Simulation summary

| Compound | Space group | Case | Functional | Remark | Isotropic HFCC of gold-197 [MHz] | Dipolar part T of the ¹⁹⁷Au hyperfine coupling (A∥ = a<sub>iso</sub> + 2T) [MHz] |
|---|---|---|---|---|---|---|
| zinc-blende SiGe | F-43m, cubic | Au<sub>Si</sub> defect, an ordered alloy, charge 0, spin 1/2, about Cs symmetry, nucleus: Au with 4 Ge at 2.43 to 2.51 Å, part of the defect, 2.5 Å from the atom with the most spin | DD-PBE0 on HSE06 geometries | transition-metal guests' couplings missed their lab check; not the lowest state that a search found; the ground state is unsure; sensitive to the k-mesh; rough, as it's sensitive to the k-mesh; the orbital term is left out, and may be large | -23.2 | -11.5 |